DFT results

[r2SCAN ΔSCF] amorphous Ga2O3, Ga atom (with a share of the trapped electrons; neighbours O at 1.98, 1.99 and 2.20 Å; nearest metal Ga at 2.96 Å; 1.98 Å from the defect) at interstitial H (charge -1; as a hydroxyl; nearest metals Ga at 2.0 Å, Ga at 2.5 Å, Ga at 2.5 Å, Ga at 3.1 Å and Ga at 3.7 Å) (remark: not checked against measurements; a learned potential made the glass; metals trap two of the electrons, and in HSE06 such forms are almost never as stable as charge +1; without the cell's charged background, about 0.2 eV higher per unit of positive charge): core-level Ga 2p binding-energy shift (relative to its element's mean in the defect-free film) = -1.20 eV
[LAK ΔSCF on r2SCAN geometries] amorphous oxide with a metal composition of In:Ga:Zn = 1:2:1, Ga atom (neighbours O at 1.86, 1.87, 1.87 and 1.88 Å; nearest metal Ga at 2.88 Å; 2.31 Å from the defect) at an O vacancy (charge +2; the missing O was bonded to 2 Ga and 1 Zn; nearest metals Zn at 2.2 Å, Ga at 2.3 Å, Ga at 2.3 Å, Ga at 3.0 Å and Ga at 3.2 Å) (remark: not checked against measurements; a learned potential made the glass; without the cell's charged background, about 0.2 eV higher per unit of positive charge): core-level Ga 2p binding-energy shift (relative to its element's mean in the defect-free film) = 0.60 eV